Task: estimate the r2SCAN molecular dynamics result for one impact of a neutral 25 eV He atom on bare W(100) slab (normal incidence, impact parameters 1.45 Å and 1.70 Å to two topmost W atoms, T = 0 K, at maximum force on the projectile) (remark: one trajectory, not a mean).
Answer: force experienced by the projectile 63.1 eV/Å, instantaneous distance of the projectile from the nearest tungsten atom 1.09 Å, projectile depth d below the host's uppermost atom (d < 0 above it) 0.76 Å and projectile kinetic energy E_k 5.48 eV

Q: What does r2SCAN molecular dynamics give for one impact of a neutral 75 eV Ar atom on bare Ru(0001) slab (arriving at 90° to the surface plane, directed at a point 0.1 Å from the highest ruthenium atom, line of approach 0.10 Å from top Ru and 1.48 Å from Ru 2.0 Å down from the top, target at 0 K, as the force on the impinging particle reaches its maximum) (remark: one trajectory, not a mean)?
A: The force experienced by the projectile is 215.8 eV/Å, the instantaneous distance of the projectile from the nearest ruthenium atom is 1.20 Å, the projectile depth d below the host's uppermost atom (d < 0 above it) is -1.11 Å and the projectile kinetic energy E_k is 6.58 eV.

Q: What does r2SCAN molecular dynamics give for one impact of a neutral 25 eV Xe atom on bare TiN(100) (incident along the normal, on a line that passes 1.08 Å from N at the top and 1.12 Å from Ti 0.2 Å below the top, slab at 0 K, at the moment of the greatest force on the projectile) (remark: one trajectory, not a mean)?
A: The force experienced by the projectile is 22.7 eV/Å, the instantaneous distance of the projectile from the nearest titanium atom is 2.04 Å, the projectile depth d below the host's uppermost atom (d < 0 above it) is -1.26 Å and the projectile kinetic energy E_k is 10.19 eV.

Task: estimate the r2SCAN molecular dynamics result for one impact of a neutral 25 eV Kr atom on bare α-quartz SiO2(0001), siloxane-reconstructed (incident along the normal, aimed at a point 0.1 Å from the highest Si atom, on a line that passes 1.57 Å from O at the top and 1.51 Å from O 0.1 Å below the top, slab at 0 K, at the moment of the greatest force on the projectile) (remark: one trajectory, not a mean).
Answer: force experienced by the projectile 33.4 eV/Å, instantaneous distance of the projectile from the nearest silicon atom 1.74 Å, projectile depth d below the host's uppermost atom (d < 0 above it) -0.95 Å and projectile kinetic energy E_k 6.65 eV

Q: What does r2SCAN molecular dynamics give for one impact of a neutral 25 eV Ar atom on bare Mo(110) slab (arriving at 90° to the surface plane, directed at a point 0.1 Å from the highest molybdenum atom, line of approach 0.10 Å from top Mo and 1.47 Å from Mo 2.1 Å down from the top, target at 0 K, as the force on the impinging particle reaches its maximum) (remark: one trajectory, not a mean)?
A: The force experienced by the projectile is 67.5 eV/Å, the instantaneous distance of the projectile from the nearest molybdenum atom is 1.52 Å, the projectile depth d below the host's uppermost atom (d < 0 above it) is -1.42 Å and the projectile kinetic energy E_k is 2.02 eV.

Task: estimate the r2SCAN molecular dynamics result for one impact of a neutral 35 eV Ar atom on unterminated amorphous InGaZnO4 (normally incident, offset 0.1 Å from the centre of the widest interatomic gap at the top, straight-line path 1.13 Å from the O 1.8 Å below the top and 1.83 Å from the Zn 2.4 Å below the top, T_s = 0 K, at maximum projectile force) (remark: one trajectory, not a mean; a learned potential made the glass).
Answer: force experienced by the projectile 27.9 eV/Å, instantaneous distance of the projectile from the nearest indium atom 1.79 Å, projectile depth d below the host's uppermost atom (d < 0 above it) 3.50 Å and projectile kinetic energy E_k 1.21 eV